PBEsol run on ordered Cd₀.₅Zn₀.₅O (No. 156), neutral cadmium vacancy (site 1 of 3), 36-atom cell (remark: doubtful: the moment doesn't fit the electron count, so bands are partly filled on this k-mesh) finished: M_tot per cell = 0.970 Bohr magnetons, largest single-site spin moment (m_max) = 0.325 Bohr magnetons
PBEsol run on fcc Ir (Fm-3m), neutral Ir vacancy, 27-atom cell, from the pure elements finished: formation enthalpy = 2.42 eV [expt.: Ir (Fm-3m): vacancy formation energy 1.97 eV]
PBE run on ordered Cd₀.₅Hg₀.₅S(100) (No. 29), 3.6 Å film (remark: doubtful: it includes the strain energy of another functional's geometry) finished: surface energy σ = 0.17 J/m^2
PBE run on SiGe (P-3m1), P substituting for Ge (site 2 of 3), 1 in 24 (remark: doubtful: the moment doesn't fit the electron count, so bands are partly filled on this k-mesh) finished: M_tot per cell = 0.768 Bohr magnetons, largest single-site spin moment (m_max) = 0.028 Bohr magnetons
PBEsol run on Ru₃RhCo₂Al₆(100) (No. 10), 6.2 Å film finished: WF = 4.83 eV
PBE run on MgCoO₂(100) (No. 31), 9.8 Å film (remark: not the ground state) finished: ionization potential = 3.94 eV
rVV10 run on aurous iodide (No. 138), freestanding sheet, 3 layers finished: CBM depth below vacuum = 3.59 eV
optB88-vdW run on FeCoNi(100) (No. 44), 6.0 Å film finished: WF = 4.70 eV
PBEsol run on LaRu2Al2B (P4/mmm), Mn substituting for Ru, 1 in 8 finished: length of lattice vector a = 4.172 Å, unit-cell parameter c = 5.608 Å, average of the 2 shortest interatomic distances from the doping site = 2.016 Å, relative change in mean atomic volume = -0.872 %
PBE run on Rh₃Te₂(100) (No. 63), 7.4 Å film finished: DOS within ~0.2 eV of E_F = 0.537 states/eV per atom
PBE run on Li₃GaIn₂O₆ (No. 12) finished: ΔH_f = -1.81 eV/atom
LDA run on GePbCSn(112̄0) (No. 156), 8.1 Å film finished: CBM depth below vacuum = 4.34 eV
PBE run on TaVP₂(100) (No. 44), 6.5 Å film finished: ⟨d_NN⟩ = 2.371 Å, distance between the top and bottom atomic planes of the slab = 5.257 Å, shortest interatomic distance = 2.265 Å
PBE run on TiTaCo₆ (No. 123), zirconium substitutional on tantalum, 1 in 4 (remark: doubtful: it includes the strain energy of another functional's geometry) finished: substitutional energy = 0.46 eV
PBEsol run on ZrNb₃C₂N₂ (No. 156) finished: ΔH_f = -1.07 eV/atom
PBEsol run on MnFeTi₂O₆ (No. 146), vanadium substitutional on titanium (site 2 of 2), 1 in 8 (remark: not the ground state; doubtful) finished: length of lattice vector a = 5.050 Å, unit-cell parameter c = 13.88 Å, average of the 6 shortest interatomic distances from the doping site = 1.955 Å, relative change in mean atomic volume = -0.686 %